Simulation summary

r2SCAN meta-GGA gives Mn3Zn2Ge5 [P4/mmm] a volume of 16.3 Å³/atom.
r2SCAN+DMFT at 600 K with a fixed double counting, paramagnetic gives Ti₈Fe₁₆AlSi₇ [Fm3̄m, No. 225] (double counting: fixed, bands: r2scan, kelvin: 600) a paramagnet's gap by DMFT of 0.0 eV, a mass enhancement by DMFT of 1.27, an electronic heat capacity coefficient γ by DMFT, per formula unit of 27.3 mJ/(mol K²), a paramagnet's largest lasting local moment along one axis by DMFT of 0.07 μB and a largest instantaneous local moment along one axis by DMFT of 1.55 μB.
HSE06 hybrid DFT predicts that Tl2Ti2O7 [Fd-3m] has a theoretical least direct gap of 1.00 eV, a theoretical band gap with spin-orbit coupling of 0.69 eV, a density of 7.99 g/cm³ and an energy above competing phases of 99 meV/atom.
r2SCAN meta-GGA predicts that the (001) surface of Al₂SiO₅ [P4₂/mnm, No. 136] has an ionization energy of 7.84 eV.
r2SCAN+U gives NiGeWO₆ [Pbcn, No. 60] a volume of 10.1 Å³/atom.
r2SCAN meta-GGA gives Ti₉C₂O₄ [P3̄c1, No. 165] a net magnetic moment of 0.00 μB/atom.
r2SCAN meta-GGA predicts that ZnNbF₆ [Cmmm, No. 65] has a theoretical least direct gap of 1.11 eV.
r2SCAN meta-GGA predicts that GeRu2O6 [P21/c] has a density of 6.74 g/cm³, an energy above competing phases of 6 meV/atom and a cohesive energy of 5.12 eV/atom.
r2SCAN meta-GGA gives Nb6Fe7Al16 [Fm-3m] a largest atomic moment of 2.12 μB, a magnetisation of 0.08 T, a size of the spin polarisation at Fermi level of 21 % and a lead of parallel spins over the best other order of -107 meV per magnetic atom.
r2SCAN meta-GGA gives CuSc₃O₆ [Ia3̄, No. 206] a density of 4.28 g/cm³, an energy above competing phases of 76 meV/atom and a cohesive energy of 6.28 eV/atom.
r2SCAN meta-GGA gives the (0001) surface of VCrCo₂Si₂ [P6̄2m, No. 189] a surface energy of 2.43 J/m2.
r2SCAN meta-GGA gives SrRu₂Te₅ [P1̄, No. 2] a net magnetic moment of 0.00 μB/atom.